{"compound": "Mn₂AlSi", "space_group": "I4/mmm, no. 139", "system": "(100) surface, 7.5 Å film", "method": "HSE", "theoretical band gap [eV]": 0.00}
{"compound": "SrLa4Ag5", "space_group": "P4/mmm", "system": "(110) surface, 8.0 Å film", "method": "HSE", "theoretical band gap [eV]": 0.00}
{"compound": "CaRuCoSi2", "space_group": "I-4m2", "system": "(100) surface, 8.0 Å film", "method": "MS-B86bl", "theoretical band gap [eV]": 0.00}
{"compound": "Mg3H4Si2O9", "space_group": "P31m", "method": "HSE12", "theoretical band gap [eV]": 6.85}
{"compound": "Ti₈C₂N", "space_group": "C2/m, no. 12", "system": "(001) surface, 4.5 Å film", "method": "AM05", "theoretical band gap [eV]": 0.00}
{"compound": "L12 Pt₃Ag", "space_group": "Pm3̄m, no. 221", "system": "(311) surface, 3.6 Å film", "method": "HSEsol", "theoretical band gap [eV]": 0.00}
{"compound": "Rb2PdBrCl2I", "space_group": "Amm2", "method": "HSE", "theoretical band gap [eV]": 2.37}
{"compound": "YScTi₂V₂Ir₄", "space_group": "C222, no. 21", "method": "r²SCAN", "theoretical band gap [eV]": 0.00}